crystal, symmetry, system, theory, remark, result
O3 adsorbed on amorphous Al2O3 with 7.2 OH per nm², -, "coverage 0.90 per nm², intact", r2SCAN+rVV10, "one small patch, and a learned potential made the glass; the surface is metastable, as it has a lower form", "adsorbate charge state from Bader charge analysis (net charge, electron gain negative) -0.14 e; vacuum level shift ΔE_vac due to adsorption -0.01 eV"
"1,5-cyclooctadiene (cod) adlayer on Rh(111)", -, "1.57 nm² cell, cod: 1,5-cyclooctadiene", rev-vdW-DF2, -, "work function at a coverage of 2.5 per nm² 3.82 eV; mean Bader partial charge summed over each adsorbate, at 2.5 adsorbates per square nanometer -0.18 e; work function at a coverage of 3.2 per nm² 4.31 eV; mean Bader partial charge summed over each adsorbate, at 3.2 adsorbates per square nanometer -0.17 e"
"aqueous conversion of [Cu(H2PO2)(H2O)5]⁺ (octahedral, doublet, ligand bound by 1 O) to [Cu(H2PO2)(H2O)4]⁺ (square pyramidal, doublet, ligand bound by 1 O)", -, "balanced by liquid water; ligand, in any protonation state: hypophosphite", LC-ωPBE-D3(BJ)/SMD//B3LYP-D4 with no outer waters, not checked against measurements, ΔG° at 25 °C -2.5 kJ mol⁻¹
[TaCl6]⁻ dissolved in water, -, "octahedral, singlet", ωB97M-V/SMD//B3LYP-D4 with no outer waters, -, IAO charge on Ta 1.31 e; mean partial charge per chlorine ligand in the intrinsic atomic orbital basis -0.39 e
"Hf0.5Zr0.5O2 + 12.5 at.% Sm (cation basis), orthorhombic Pbca, antipolar, with 3.12% of O sites empty to balance the dopant charge", -, "stress-free, one quasi-random Hf14Zr14Sm4O62 cell", r2SCAN, not checked against measurements; the polar phase is strongly distorted, relative energy (polar Pca2_1 phase = 0) -1.6 meV per formula unit
amorphous In-Ga-Zn-O (In:Ga:Zn = 5:1:3), -, "O atom (bonded to 1 Ga and 2 Zn; 3.17 Å from the defect) at an O vacancy (charge 0; the missing O was bonded to 1 Ga and 2 Zn; nearest metals Ga at 1.6 Å, Zn at 1.7 Å, Zn at 1.8 Å, In at 3.0 Å and Ga at 3.4 Å)", HSE06 on r2SCAN geometries, such values missed their lab check; a learned potential made the glass, ¹⁷O QCC (C_Q) 5.34 MHz
second transition state in the aqueous cleavage of the Si-O bond of Si(OH)2-O in the ring Si(OH)2O(Si(OH)2O)3 (a cluster model of SiO2) by water (helped by H3PO4), -, "3 further explicit waters, etchant at 1 mol/L, associative path; at this point: Si-O breaks and 3 H transfers", ωB97M-V/SMD//B3LYP-D4, -, Wiberg bond order between the central Si and the leaving O 0.37; intrinsic atomic orbital partial charge on the central silicon atom 1.90 e; IAO charge on the leaving O -0.86 e
monoclinic Al7BN8, #8, "hafnium incorporated on the aluminum sublattice, an ordered alloy, on the 4b site with 4 N neighbours at a mean 1.90 Å", r2SCAN, a lower state may be missing; the spin is unsure, no. of unpaired electrons for defect charge +1 0.0; no. of unpaired electrons for defect charge 0 1; no. of unpaired electrons for defect charge -1 0.0; μ_Hf in the PAW sphere at defect charge state q = 0 0.23 μB
monoclinic hafnium oxide, -, "interstitial ruthenium, net spin 2 μB at charge +2 and 1 μB at charge +1", HISS, "the spin is unsure; such barriers missed their lab check, and real ones can be far lower", "E_b,n (classical, CC diagram, q = +2 before capture) 1.56 eV; electron capture barrier from Marcus theory (initial charge state +2) 1.44 eV"
Si(001)-(2×1) with all other surface sites capped by H, -, "reaction SiH3Cl(g) → SiH3* + Cl* (dissociative adsorption) at neighbouring atoms of two dimers in one row (bare Si and bare Si), 2.36 nm² cell", ωB97M-V//r2SCAN+rVV10, r2SCAN+rVV10 missed its lab check on barriers, "activation energy from the adsorbed state 0.01 eV; transition-state energy relative to the separated reactants -0.39 eV; reverse activation energy 2.49 eV; overall barrier height, largest energy difference between any state and a later, higher one 0.01 eV"
cobalt disilicide, -, "(110) surface plane, fluorite structure, unreconstructed, terrace ending in a whole Si-Co-Si layer, vicinal to (111), lowest-energy edge termination in PBEsol at midway chemical potentials, whose least coordinated atom is Co with 6 neighbours, stoichiometric", PBEsol, not checked against measurements, workfunction 4.97 eV
the aqueous equilibrium [TeCl5]⁻ + Cl⁻ ⇌ [TeCl6]²⁻, -, -, ωB97M-V/SMD//B3LYP-D4 with no outer waters, this method missed its lab check; the method's mean absolute error on like measurements is 8.1 log units, decadic logarithm of the complexation constant at 25 °C 4.4; standard Gibbs free energy of reaction at 25 °C -25.2 kJ mol⁻¹
gas-phase electron-impact dissociative ionization e + IrO2F2 → IrO2F⁺ + F + 2e, -, -, B2GP-PLYP-D3(BJ)//ωB97X-D3(BJ), not checked against measurements; spin-contaminated, thermodynamic energy threshold E_thr at 0 K 13.02 eV
the gas-phase dissociative electron attachment e⁻ + GaClBr → GaBr + Cl⁻, -, -, PBE0-D3(BJ)//ωB97X-D3(BJ), not checked against measurements, thermodynamic energy threshold E_thr at 0 K -1.35 eV
breakup of the free negative ion NiBr2⁻ into NiBr and Br⁻ fragments, -, -, ωB97M-V//ωB97X-D3(BJ), not checked against measurements, ΔE_diss(0 K) 2.92 eV
vacant O site near the boundary between Al2O3 and Al0.25Ga0.75N(0001), -, "4.7 Å into the amorphous Al2O3 from interface 2, the N face, (000-1), of Al0.25Ga0.75N against Al2O3, at a site bonded to 3 Al", HSE06, one site in one model, net spin magnetic moment in charge state +2 0.00 μB; closest Al–Al distance across the vacancy at charge +2 3.31 Å
"methyl-terminated amorphous SiO2 with residual OH (2.8 Si-CH3 and 1.4 OH per nm²), a model of SiOCH", -, "reaction C-H* + RuO4 → C-(RuO4·H)* at a full inhibitor layer of acetic acid (bound by AcOH + OH* → C2H3O2* + H2O; 0.7 per nm²), 1.45 nm² cell", HSE06-D3(BJ)//r2SCAN+rVV10, not checked against measurements; one patch of a glass that a learned potential made; the slab may have a lower form, "transition-state energy relative to the separated reactants 0.60 eV; activation barrier from the adsorbed state 1.27 eV; E_TS(inhibited) − E_TS(uninhibited), each at its best site 0.00 eV; ΔE, separated reactants → adsorbed products -1.75 eV"
isolated system of one neutral chromium atom and one neutral rhodium atom, -, "lowest electronic state found, head-on collision, by centre-of-mass energy", scalar-relativistic ωB97M-V, not checked against measurements, apsis of the collision at 1000 eV 0.597 Å; apsis of the collision at 3000 eV 0.4157 Å
low-density non-crystalline InGaZnO4 (mass density 4.75 g/cm³), -, "H atom (neighbours In at 1.83 Å (which has 5 O), In at 2.11 Å (5 O); nearest O at 2.63 and 2.73 Å) at an O vacancy holding one H (charge -1; as H on metal; the missing O was bonded to 3 In; nearest metals In at 2.0 Å, In at 2.2 Å, In at 2.3 Å, Ga at 3.2 Å and Zn at 3.6 Å)", LAK on r2SCAN geometries, "such values missed their lab check, which had only other elements; a learned potential made the glass; it may ionize in a larger cell; metals trap two of the electrons, and in HSE06 such forms are almost never as stable as charge +1", quadrupolar coupling C_Q(²H) 0.048 MHz; quadrupolar asymmetry parameter η_Q 0.14
gas-phase fragmentation of the TaCl(NH2)⁻ anion to TaCl⁻ and neutral NH2, -, -, ωB97M-V//ωB97X-D3(BJ), not checked against measurements; a ground state's spin is unsure, ΔE_diss(0 K) 4.34 eV
cubic aluminum, #225, Ge substituting for Al at the unstable stacking fault for 1/6[11-2] slip on (111), PBEsol on r2SCAN geometries, not checked against measurements, segregation energy at the site closest to the fault plane (negative = bound) -0.095 eV
the gas-phase reaction cyclo[CH2CH2CH2CH2CH2] → cyclo[CH2CH2CH2CHCH] + H2, -, -, PBE0-D3(BJ), -, magnitude of the imaginary frequency at the transition state 1841 cm⁻¹; shortest C-H distance in the transition state (breaking bond) 1.546 Å; longest C-H distance in the transition state (breaking bond) 1.567 Å; H–H distance at the transition state (forming bond) 1.003 Å
surface formed by adsorbing HBr on bare AlN(10-10) at an areal density of 3.2 nm⁻², -, "removal of one surface atom as NH3(g), 0.93 nm² cell", HSE06//r2SCAN+rVV10, not checked against measurements; an upper bound, "lowest removal energy found among the sites, with any ligands supplied by the surface 5.66 eV"
tetragonal (P42/nmc) Hf0.5Zr0.5O2 with La on 12.5% of the cation sites and compensating vacancies on 3.12% of the O sites, -, "clamped to the polar phase's (111) plane at +2% biaxial strain, in its own lowest orientation, one quasi-random Hf14Zr14La4O62 cell", LDA, "not checked against measurements; the tetragonal cell is distorted, and is tetragonal only on average", smallest of the three pseudocubic lattice parameters 5.150 Å; second-longest pseudocubic lattice parameter 5.152 Å; largest of the three pseudocubic cell lengths 5.155 Å